HSE06 with spin-orbit coupling run on cubic Hf3N4 (I-43d) finished: difference between the direct and fundamental band gaps (HSE06+SOC) = 0.00 eV, HSE06 band gap reduction due to spin-orbit coupling = 0.12 eV
HSE06 with spin-orbit coupling run on monoclinic CdCu2GeTeS3 (Cm) finished: difference between the direct and fundamental band gaps (HSE06+SOC) = 0.00 eV, HSE06 band gap reduction due to spin-orbit coupling = 0.05 eV
HSE06 with spin-orbit coupling run on monoclinic Ga2BaAs2 (P2_1/c) finished: difference between the direct and fundamental band gaps (HSE06+SOC) = 0.14 eV, HSE06 band gap reduction due to spin-orbit coupling = 0.07 eV
HSE06 with spin-orbit coupling run on Ag2CdSiSeS3 (Pc) finished: difference between the direct and fundamental band gaps (HSE06+SOC) = 0.00 eV, HSE06 band gap reduction due to spin-orbit coupling = 0.02 eV